Computed values

We ran HSE06 on a neutral cadmium vacancy (VCd) (site 3 of 7) in rhombohedral Cd7S4Se3 (R3m) (pure-element reservoirs, 42-atom supercell) (remark: doubtful: it includes the strain energy of another functional's geometry) and found that its defect formation enthalpy ΔHf is 5.01 eV. When a (1 0 1)-oriented surface of tetragonal Al3ZnRu2 (P4/mmm) (d_slab = 11.7 Å) is calculated with r2SCAN+SOC, the work function Φ is 3.89 eV. When a (1 1 0)-oriented surface of tetragonal AgIr2Mg3 (P4/mmm) (d_slab = 6.7 Å) is calculated with HSE06 (remark: doubtful: it includes the strain energy of another functional's geometry), the surface energy σ is 1.65 J/m². When a lead-for-copper substitution (PbCu) in orthorhombic copper(I) chromite (Cmcm) (site fraction 1/8) is calculated with PBEsol (remark: doubtful), the cell spin magnetic moment is 0.000 Bohr magnetons and the largest on-site spin moment is 2.330 Bohr magnetons. We ran mBEEF on a neutral native oxygen interstitial (O_i) in orthorhombic hafnium germanate (P2_12_12) (pure-element reservoirs, 24-atom supercell) (remark: doubtful: it includes the strain energy of another functional's geometry) and found that its defect formation enthalpy ΔHf is 2.31 eV. When a cobalt-for-iron substitution (CoFe) (next to 4 Fe and 4 Ge) in cubic Fe3Ge (Fm-3m) (site fraction 1/24) is calculated with r²SCAN, the density of states N(E) averaged over approximately EF ± 0.4 eV is 0.728 states/eV per atom, the spin polarisation near the Fermi level is -47.94 %, the cell spin magnetic moment is 56.91 Bohr magnetons and the largest on-site spin moment is 2.760 Bohr magnetons. We ran r²SCAN on a neutral copper vacancy (VCu) (site 4 of 5) in tetragonal Cu5AgNi (I4mm) (35-site supercell) and found that its density of states N(E) averaged over approximately EF ± 0.4 eV is 0.542 states/eV per atom. When monoclinic FeSc5 (C2/m) is calculated with PBEsol, the density of states N(E) averaged over approximately EF ± 0.2 eV is 1.227 states/eV per atom, the G_VRH is 34.08 GPa, the Hill-averaged Young's modulus is 87.08 GPa, the VRH Poisson's ratio is 0.277, the longitudinal sound speed in the polycrystalline material is 5.425 km s⁻¹ and the S-wave velocity of the polycrystalline material is 3.011 km s⁻¹. When an ultrathin sheet of monoclinic TaHfSe2Te2 (Cm) (1L nanosheet) is calculated with rVV10, the density of states N(E) averaged over approximately EF ± 0.2 eV is 0.513 states/eV per atom. When a (0 0 1)-oriented surface of marrite (PbAgAsS3) (d_slab = 3.6 Å) is calculated with r²SCAN, the calculated lowest direct bandgap is 1.998 eV. When neutral fluorine at an interstitial site (F_i) in rhombohedral GaIn3As4 (R3m) (pure-element reservoirs, 48-atom supercell) is calculated with LDA (remark: doubtful: it includes the strain energy of another functional's geometry), the defect formation enthalpy ΔHf is -2.59 eV. When a (1 0 1)-oriented surface of tetragonal Fe2BaSi2 (I4/mmm) (d_slab = 3.8 Å) is calculated with LDA, the calculated VBM–CBM gap is 0.00 eV. When a tin-for-aluminum substitution (SnAl) (7-fold site) in monoclinic Al7Au2Sr3 (C2/m) (site fraction 1/21) is calculated with SG4, the density of states N(E) averaged over approximately EF ± 0.4 eV is 0.414 states/eV per atom. We ran LDA on a tin-for-silicon substitution (SnSi) (site 3 of 8) in monoclinic Si8CGe7 (Pm) (site fraction 1/16) and found that its density of states N(E) averaged over approximately EF ± 0.4 eV is 0.092 states/eV per atom. When a (1 1 0)-oriented surface of cubic AlCo2Ta (Fm-3m) (d_slab = 4.2 Å) is calculated with PBEsol, the total magnetic moment per atom is 0.00 Bohr magnetons per atom. When a (1 0 1)-oriented surface of tetragonal Ga4Mn2Sc (I4/mmm) (d_slab = 11.9 Å) is calculated with r²SCAN, the total magnetic moment per atom is 0.98 Bohr magnetons per atom.